Calculated properties

RhMnSe4 (P2/m, #10) | LDA | total magnetic moment per atom 0.5 μ_B/atom
RhCo2Pt (100) surface (I-4m2, #119), t_film = 5.5 Å | r²SCAN+rVV10 | total magnetic moment per atom 1.4 μ_B/atom
VPd5 (Cmmm, #65) | BEEF-vdW | total magnetic moment per atom 0.2 μ_B/atom
K2NaLi3Ni2O4 (C222, #21) | HSE06 | total magnetic moment per atom 0.2 μ_B/atom
VWPd4 (101) surface (P4/mmm, #123), t_film = 10.6 Å | HSE06 | total magnetic moment per atom 0.4 μ_B/atom
LaCoNiP2 (100) surface (I-4m2, #119), t_film = 3.8 Å | r²SCAN | total magnetic moment per atom 0.0 μ_B/atom
Co2Ni (I41/amd, #141) | r²SCAN | total magnetic moment per atom 1.5 μ_B/atom
CrClBr2 (C2/m), sheet, 1 layer | LDA | total magnetic moment per atom 0.8 μ_B/atom
RuTlTeO6 (11-20) surface (P312, #149), t_film = 10.5 Å | HSE06 | total magnetic moment per atom 0.0 μ_B/atom
CrRh2Te4 (C2/m, #12) | r²SCAN | total magnetic moment per atom 0.6 μ_B/atom
FeIn2S4 (iron indium sulfide) (I-42m, #121), (101) face, t_film = 14.8 Å | PBEsol | total magnetic moment per atom 0.6 μ_B/atom
CoNiAuCuN (Pmmm, #47) | r²SCAN | total magnetic moment per atom 0.4 μ_B/atom
Zr3Mn3Ge2Si, thin film exposing the (10-10) face, roughly 11 angstroms thick, using the ordered phase's crystallographic axes, outermost germanium atoms replaced by gallium | HSE06 | total magnetic moment per atom 1.0 μ_B/atom
RuCoCuAl (110) surface (F-43m, #216), t_film = 8.2 Å | PBEsol | total magnetic moment per atom 0.5 μ_B/atom
Sc3CoZn2 (P4/mmm, #123) | HISS | total magnetic moment per atom 0.1 μ_B/atom
WV3Se8 (Cm, #8), 2D sheet, 2-layer slab | r²SCAN+rVV10 | total magnetic moment per atom 0.2 μ_B/atom